Computed values

crystal & space group & functional & wavelength (dip in reflectance) [nm] & reflectance (dip in reflectance) [%] \\
\hline
Hf4SiC2As & P-6m2 & DFT-r2SCAN & 410 & 41 \\